First-principles data

When InCu3S2 (space group C2/m) is calculated with HSE06 (remark: without LO-TO splitting), the highest phonon wavenumber at q = 0 (without LO–TO splitting) is 318 cm⁻¹.

When MgIr2Ga (space group #225) is calculated with HSE12 (remark: without LO-TO splitting), the highest phonon wavenumber at q = 0 (without LO–TO splitting) is 356 cm⁻¹.